First-principles data

fluorinated bixbyite-type Y2O3(111) with 3.1 F atoms/nm² in bridge sites, C atom (in C3H9Si; bonded to 3 H and Si; C-Si 1.85 Å) of reacted SiMe3Cl (split into C3H9Si (on O) and Cl (on Y)), coverage 0.52 per nm² by HSE06 ΔSCF on r²SCAN+rVV10 geometries (remark: not checked against measurements; other products may be lower) => C 1s binding energy minus that of C bonded to 3 H and one Si in Si(CH3)3Cl gas -1.16 eV
HfF4 (amorphous), reaction HfH3* + F* + H2(g) → HfH4* + HF(g) at a top Hf atom (originally bonded to 6 F), 1.39 nm² cell by rev-vdW-DF2//r²SCAN+rVV10 (remark: not checked against measurements; includes a rearrangement of the surface; one site of one small amorphous model) => reaction energy for uptake of the ligand 2.09 eV
α-Al2O3 [R-3c], C on Al's site next to Ga on Al's site, charge +3, spin 1, about C1 symmetry, nucleus: O with 3 Al at 1.88 to 2.02 Å, with the most spin by hybrid DFT (HSE06) => oxygen-17 hyperfine interaction tensor eigenvalue closest to zero 31.5 MHz, ¹⁷O HFC principal value Aii (second largest in magnitude) 33.6 MHz, ¹⁷O HFC principal value Aii (greatest in magnitude) -145 MHz, core spin-polarisation contribution to A_iso(¹⁷O) 50.5 MHz
MgO [Fm-3m], Sc on Mg's site next to Sc on Mg's site, charge +1, spin 1/2, about D2h symmetry, nucleus: O with 4 Mg at 2.06 to 2.16 Å and 2 Sc at 2.15 to 2.16 Å, 2.15 Å from the atom with the most spin, mean of 2 alike by hybrid DFT (HSE06) (remark: the sign means little, as η is near 1) => oxygen-17 quadrupole coupling constant (QCC) -0.98 MHz, η 0.98
Ge–O bond cleavage in Ge(OH)-OGeOH (a cluster model of GeO) by H3PO4 in aqueous solution, 3 further explicit waters, etchant at 1 mol/L, associative path by PBE0-D3(BJ)/SMD//B3LYP-D4 (remark: this method missed its lab check; no saddle was found, so a constrained structure stands in for it) => activation free energy from the separated reactants to the first transition state (Ge–O bond formation) at 25 °C 10.4 kJ mol⁻¹, Gibbs energy of the third transition state relative to the separated reactants (Ge-O forms and Ge-O breaks, 25 °C) -2.0 kJ/mol
amorphous mixed oxide of indium, gallium and zinc in the atomic proportions 4:2:3, O atom (neighbours Ga at 1.83 Å (which has 3 O), In at 2.11 Å (6 O), In at 2.14 Å (4 O); 2.7 Å from the defect) at an O vacancy with one H 3.5 Å away (charge 0; as H on metal; the missing O was bonded to 1 In, 1 Ga and 2 Zn; the metals nearest to the vacant site are In at 1.7 Å, In at 2.2 Å, In at 2.3 Å, Zn at 2.9 Å and Ga at 3.4 Å) by DFT (r2SCAN) (remark: a learned potential made the glass; this form is never the stable one in HSE06) => atomic s spin population ρs in the PAW sphere 0.004 electrons, p contribution to the atom's net spin in its projector augmented-wave (PAW) sphere 0.036 electrons
the reaction Si3H8* → SiH3SiH2SiH2* + H* on Ni/Si-terminated NiSi(111) precovered with 1.9 (EtCp) per nm², 1.54 nm² cell by harmonic transition-state theory on RPBE//rev-vdW-DF2 (remark: a lower path, on which other bonds change too, may exist; the reactant is unbound in this method, so this means little) => lg(k_fwd/s⁻¹) at 200 °C 5.6, lg(k_fwd/s⁻¹) at 300 °C 6.8, lg(k_fwd/s⁻¹) at 400 °C 7.6
clean amorphous HfO2 surface, etch step SOCl2(g) → Cl (on 1 Hf) + SOCl (on 1 Hf and 1 O), with the surface's O-Hf formed, and Hf-O parted (SOCl2 breaking its S-Cl bond), 1.19 nm² cell by transition-state theory on ωB97M-V//r²SCAN+rVV10 (remark: not checked against measurements; one patch of a glass that a learned potential made) => log10 of the unimolecular rate constant in s⁻¹ at 25 °C, adsorbed state to transition state 4.4, log10 of the unimolecular rate constant in s⁻¹ at 250 °C, adsorbed state to transition state 7.7, log10 of the unimolecular rate constant in s⁻¹ at 600 °C, adsorbed state to transition state 9.4
Pb2ZrTiO6 [R3m, no. 160], vanadium-for-lead substitution, on the 3a site with 9 O neighbours at a mean 2.77 Å, with the pure elements as reservoirs by hybrid DFT (HSE06) (remark: a hybrid suits this metal reservoir poorly; not checked against measurements) => formation energy ΔEf with the Fermi level at the center of the bandgap -2.05 eV, most stable charge state with the Fermi level at midgap 1 e, formation energy E_f of the defect with charge +3 for a Fermi level at the top of the valence band -7.69 eV, formation energy E_f of the defect with charge +1 for a Fermi level at the top of the valence band -4.01 eV, formation energy E_f of the defect with charge 0 for a Fermi level at the top of the valence band -1.56 eV, formation energy E_f of the defect with charge -1 for a Fermi level at the top of the valence band 1.58 eV
amorphous mixed oxide of indium, gallium and zinc in the atomic proportions 1:4:1, O atom (neighbours Ga at 1.80 Å (which has 4 O), Zn at 1.89 Å (4 O), Zn at 1.95 Å (3 O); 2.41 Å from the defect) at an O vacancy holding one H (charge +1; as H on metal; the missing O was bonded to 1 In, 1 Ga and 1 Zn; nearest metals Ga at 2.1 Å, Zn at 2.1 Å, In at 2.7 Å, Ga at 2.7 Å and Zn at 3.1 Å) by DFT (r2SCAN) (remark: not checked against measurements; a learned potential made the glass; without the cell's charged background, about 0.2 eV higher per unit of positive charge; with the core hole its sign may differ) => initial-state O 1s binding energy relative to the average for oxygen in the defect-free film -0.39 eV, initial-state O 1s core-level binding energy shift relative to the same atom in the defect-free structure -0.73 eV
hydrogen-terminated GaN(000-1) surface, reaction CH3(g) + H* → CH4(g) (abstraction by a radical) at a surface N atom, H on three top atoms in four, 1.05 nm² cell by r²SCAN+rVV10 (remark: not checked against measurements) => ΔE_ads before reaction (negative if bound) -0.21 eV, E_rxn (separated products vs. separated reactants) 0.04 eV, E(adsorbed products) − E(separated reactants), before desorption -0.15 eV, product desorption energy 0.19 eV
non-crystalline Ga-Zn oxide of metal composition Ga:Zn = 1:5, O atom (neighbours Zn at 1.93 Å (which has 4 O), Zn at 1.98 Å (4 O), Zn at 1.99 Å (3 O), Zn at 2.23 Å (4 O); 3.94 Å from the defect) at an O vacancy (charge +2; the missing O was bonded to 4 Zn; nearest metals Zn at 2.0 Å, Zn at 2.2 Å, Zn at 2.6 Å, Zn at 2.9 Å and Zn at 3.3 Å), 1 eV broadening, energy scale calibrated to ZnO's measured peak by r²SCAN with half a core hole (remark: not checked against measurements; a learned potential made the glass) => O K-edge absorption cross section at the 1st of 3 peaks 1.14 Mb, O K-edge absorption cross section at the 2nd of 3 peaks 0.81 Mb, photoabsorption cross-section σ at the 3rd of 3 O K-edge peaks 0.62 Mb
diamond (C), pair made of a carbon vacancy and substitutional aluminum, charge -2, spin 1/2, about C2h symmetry by DD-PBE0 on HSE06 geometries => combined contribution of all aluminum atoms to the net spin magnetisation 0.03 electrons, combined contribution of all carbon atoms to the net spin magnetisation 0.97 electrons
gaseous MnCp(CO)(CNMe), name: carbonyl(cyclopentadienyl)(methyl isocyanide)manganese by r²SCAN-D4//ωB97X-D3(BJ) (remark: not checked against measurements) => vertical detachment energy of the anion 1.73 eV
antipolar orthorhombic HfO2 (space group Pbca) with an anion-site N fraction of 3.12% and a compensating O-site vacancy fraction of 1.56%, clamped to the polar phase's (111) plane at +2% biaxial strain, in its own lowest orientation, Hf32O61N2 cell by r²SCAN+rVV10 (remark: not checked against measurements) => energy relative to the polar orthorhombic Pca2_1 film -11.5 meV per formula unit
Si, pair made of oxygen at an interstitial site and substitutional sulfur, net spin 1 μB at charge +1 and 0 μB at charge 0, in a metastable form at charge 0 by HISS (remark: such values missed their lab check) => structural relaxation energy of the q = +1 state from the atomic positions of the q = 0 state 0.05 eV, S (q = +1, from the q = 0 geometry) 2.2, effective phonon energy ħΩ in charge state +1, along the +1/0 configuration coordinate 23 meV, structural relaxation energy of the q = 0 state from the atomic positions of the q = +1 state 0.03 eV, S (q = 0, from the q = +1 geometry) 1.7, effective phonon energy ħΩ in charge state 0, along the +1/0 configuration coordinate 18 meV
CH3CH(CH3)CH3 at Al-terminated ZrAl3(110) (D0₂₃ phase) by rev-vdW-DF2 => ΔE_ZPE upon adsorption 0.01 eV, sum of net atomic Bader charges over the adsorbate -0.08 e, ΔΦ upon adsorption (1 adsorbate per 1.47 nm²) -0.05 eV, wavenumber of the stiffest harmonic adsorbate mode 2991 cm^-1
(10-14) CoCl2 surface, ligand transfer Cl* + CF3COOH → CF3COO* + HCl, which hands CF3COO to a top Co atom (originally bonded to 5 Cl), 1.49 nm² cell by RPBE//r²SCAN+rVV10 (remark: not checked against measurements) => adsorption energy of the reactant in the initial state, negative when bound -0.16 eV, reaction energy at infinite separation of both reactants and products 0.46 eV, energy of the adsorbed products relative to the separated reactants, before desorption 0.76 eV, E_des of the gaseous product -0.30 eV, reaction energy from the separated reactants to the separated products, in the surface's lowest form found 0.86 eV
(01-12) InF3 surface, ligand transfer F* + Zn(CH3)2 → CH3* + ZnF(CH3), which hands CH3 to a top In atom (originally bonded to 6 F), 1.17 nm² cell by HSE06-D3(BJ)//r²SCAN+rVV10 (remark: not checked against measurements) => adsorption energy of the reactant in the initial state, negative when bound -0.30 eV, energy of the adsorbed products relative to the separated reactants, before desorption -1.29 eV, reaction energy from the separated reactants to the separated products, in the surface's lowest form found 0.39 eV
monoclinic ZrO2 [P21/c, no. 14], pair made of an oxygen vacancy and a titanium-for-zirconium substitution, charge -1, spin 1/2, on the O site with 3 Zr at a mean 2.09 Å, about C1 symmetry, nucleus: Ti with 6 O at 2.04 to 2.40 Å, part of the defect and with the most spin by r²SCAN on HSE06 geometries (remark: transition-metal guests' couplings missed their lab check; the orbital term is left out, and may be large; in a test radical the isotropic part was over 25% off the all-electron value) => ⁴⁷Ti anisotropic hyperfine coupling b (A∥ = a + 2b) 12.0 MHz
tetragonal BaTiO3 [P4mm, no. 99], potassium at an interstitial site by DFT (r2SCAN) (remark: the perfect host is probably unstable at 0 K) => r_min(K–O), charge state q = +1 2.23 Å
amorphous SiO2 slab bearing 4.1 OH per square nanometer of surface, band of the Si-O stretch of OH bonded to Si (mixed with the motion of the slab's own bonds; the lower in wavenumber of 2 such; 3 modes per cell), 1.5 nm² cell by DFT-PBEsol (remark: such values missed their lab check in r2SCAN+rVV10; one small patch, and a learned potential made the glass) => intensity-weighted band centre (harmonic) 914 cm^-1
tetragonal SrTiO3(001) with a SrO top layer, originally bare, after O-to-Br substitution of 5.0 O per nm² at 2 Br per replaced O, reaction O(surface) + Br2(g) → 2 Br(surface) + 1/2 O2(g), 1.21 nm² cell by HSE06//r²SCAN+rVV10 (remark: not checked against measurements; a rebuilt layer, which a real surface needn't reach) => average reaction energy from zero to this coverage -0.86 eV
Au [Fm-3m, no. 225], molybdenum impurity atoms dissolved by optB86b-vdW on r²SCAN geometries (remark: the same calculation in r2SCAN missed its lab check on differences between solutes) => equilibrium activation energy for diffusion by the vacancy mechanism, relative to its most stable site 2.02 eV